DFT results

formula & symmetry & system & theory & result \\
\hline
Cu$_4$La$_3$P$_4$O$_2$ (101) surface & I4/mmm, No. 139 & 3.9 Å thick & N12 & N(E) within ~0.2 eV of E$_F$ 0.262 states/eV per atom \\
ZnRuBaP (100) surface & P4/nmm, No. 129 & 5.9 Å thick & HSE06 hybrid DFT & calculated band gap 0.0 eV \\